| Formula | Space group | Method | Remark | Result | experiment |
|---|---|---|---|---|---|
| Hg2ICl | P3m1, No. 156 | HSE06 | - | calculated lowest direct bandgap 1.99 eV | - |
| ScVN2 | R-3m, No. 166 | HSE06 | - | calculated lowest direct bandgap 1.46 eV | - |
| Cs5Co2O7 | Fmmm, No. 69 | r2SCAN+U | - | calculated lowest direct bandgap 1.09 eV | - |
| Rb3AgO2 | C2/c, No. 15 | HSE06 | - | calculated lowest direct bandgap 2.50 eV | - |
| NaMoBr4 | I41md | HSE06 | - | calculated lowest direct bandgap 2.54 eV | - |
| Li5NS | I4_1md, No. 109 | HSE06 | - | calculated lowest direct bandgap 3.16 eV | - |
| Ba2EuI4Cl2 | Cc, No. 9 | PBE | - | calculated lowest direct bandgap 1.26 eV | - |
| Tl4TeO5 | P-1, No. 2 | r2SCAN+rVV10 | - | calculated lowest direct bandgap 1.46 eV | - |
| Ba4FeCrO4(CO3)2 | P1, No. 1 | r2SCAN+U+rVV10 | - | calculated lowest direct bandgap 2.50 eV | - |
| FePO4 (ferric phosphate) | Pna2_1, No. 33 | r2SCAN | - | calculated lowest direct bandgap 2.54 eV | - |
| Tl2Ag2HfSe4 | C2/m, No. 12 | HSE06 | - | calculated lowest direct bandgap 1.22 eV | - |
| Sr2Pb(PO4)2 | R-3m, No. 166 | HSE06 | - | calculated lowest direct bandgap 6.25 eV | - |
| K2PtCl6-type Rb2ZrI6 | - | HSE06 | - | calculated lowest direct bandgap 2.54 eV | - |
| Ba2AuSb | Fm-3m | r2SCAN+rVV10 | - | calculated lowest direct bandgap 1.20 eV | - |
| Ba4NF5 | P2/m | HSE06 | - | calculated lowest direct bandgap 2.88 eV; mass density 5.13 g/cm3 | - |
| Ba2Ce2Th3O11 | R-3m, No. 166 | r2SCAN+U | - | calculated lowest direct bandgap 0.61 eV | - |
| AgCuSe (copper silver selenide) | Cmcm, No. 63 | r2SCAN | - | calculated lowest direct bandgap 0.86 eV | - |
| PbCN2 (lead cyanamide) | R3, No. 146 | HSE06 | - | calculated lowest direct bandgap 2.99 eV | - |
| NdBi2O4Br | P4/mmm, No. 123 | HSE06 | 4f levels left out | calculated lowest direct bandgap 2.82 eV | - |
| CuTeCl | P4_122, No. 91 | HSE06 | - | calculated lowest direct bandgap 1.88 eV | CuTeCl (I41/amd): optical gap 1.4 eV (single crystal, 298 K, spectral reflectance) |
| AgAuF4 (silver tetrafluoroaurate) | P4/mcc, No. 124 | HSE06 | - | calculated lowest direct bandgap 2.63 eV | - |
| LiNiAsO4 | Imma, No. 74 | r2SCAN+U | - | calculated lowest direct bandgap 3.44 eV | - |
| Sr2LaFe3O9 | P-3c1 | r2SCAN+U | - | calculated lowest direct bandgap 0.43 eV | - |
| CaF2 | Fm-3m | HSE06 | - | calculated lowest direct bandgap 9.62 eV; mass density 3.17 g/cm3 | smallest direct gap 11.7 eV (fluorite, single crystal, Γ15-Γ1 interband transition, above exciton peak, reflection spectra), density 3.18 g/cm³ (natural) |